Computed values

[TM] W2B3 [Imm2], neutral V_W (10-fold site), 25 atoms per supercell: average DOS within approximately ±0.4 eV of the Fermi level = 0.237 states/eV per atom
[DFT (r2SCAN)] Al3GaBP5 [Cm]: density = 2.840 g/cm³, mean nearest-neighbour distance = 2.214 Å, length of lattice vector a = 19.49 Å, b-axis lattice constant = 3.716 Å, unit-cell parameter c = 5.307 Å, β (conventional cell) = 105.7 deg